First-principles data

LAK gives tetragonal NiRu2Sn [P4/mmm, tetragonal] a density of states within about 0.2 eV of the Fermi level of 0.694 states/eV per atom and a mean Fermi velocity of 3.316 10⁵ m/s.

DFT-LDA predicts that tetragonal Co2PdSi2 [P4/mbm, tetragonal] has a density of states within about 0.2 eV of the Fermi level of 0.538 states/eV per atom.

DFT (PBEsol) gives rhombohedral Mo3Ta4 [R3m, rhombohedral] a density of states within about 0.2 eV of the Fermi level of 0.794 states/eV per atom and an energy relative to the C2/m structure of 55.55 meV/atom.

DFT (PBEsol) gives simple hexagonal Sn a density of states within about 0.2 eV of the Fermi level of 0.475 states/eV per atom and a mean Fermi velocity of 14.54 10⁵ m/s.